Computed values

Q: What does HSE12 give for tetragonal ZrO₂ (uniaxial strain ε = +1% along [001])?
A: The theoretical E_gap is 6.26 eV.
Measurements on unstrained ZrO2 (tetragonal, P42/nmc) find a band gap of 5.8 eV.

Q: What does HSEsol give for RbLaAu₂Br₆ (R3)?
A: The theoretical E_gap is 1.07 eV.

Task: estimate the HSE03 result for MgRh₅ (P6̄2m).
Answer: theoretical E_gap 0.00 eV

Task: estimate the B3PW91 result for ordered Cd₀.₇₅Hg₀.₂₅Te (R3m).
Answer: theoretical E_gap 1.14 eV
In the lab, Cd0.75Hg0.25Te (alloy, F-43m) shows an optical gap of 1.15 eV (film, electrodeposited as x = 0.72, annealed at 300 C with Hg loss, optical absorption).

Q: What does DFT-PBEsol give for Zr₆ZnSn (Pm3̄)?
A: The theoretical E_gap is 0.00 eV.

Q: What does HISS+SOC give for ordered Mg₀.₅Hg₀.₅Se (I4̄2d)?
A: The theoretical E_gap is 1.94 eV.

Q: What does hybrid DFT (HSE06) give for AuSbO₂ (P2₁/m) (remark: doubtful: it relaxed to a cell whose proportions differ from the given one's by over 8%)?
A: The theoretical E_gap is 2.50 eV.

Q: What does optPBE-vdW give for rhombohedral YOCl?
A: The theoretical E_gap is 4.31 eV.

Task: estimate the hybrid DFT (HSE06) result for K₂AsOF₅ (I4mm).
Answer: theoretical E_gap 5.56 eV

Task: estimate the hybrid DFT (HSE06) result for zircon-type HfSiO₄ (uniaxial strain ∥ [001]: +1.5%, transverse dimensions constant).
Answer: theoretical E_gap 7.15 eV
Measurements on unstrained HfSiO4 (amorphous) find a band gap of 6.0 eV.

Task: estimate the r2SCAN+D3(BJ) result for AuIn₃P₂Se₂ (P4̄m2) (fixed AgIn₃P₂Se₂ cell).
Answer: theoretical E_gap 0.00 eV

Q: What does GW (G₀W₀@HSE06) give for ordered Sc₀.₅Al₀.₅N (P4̄m2)?
A: The theoretical E_gap is 3.70 eV.